Compound	Symmetry	Method	Calculated E_gap [eV]
Sc2AlGaN4	Pm	B1WC	3.76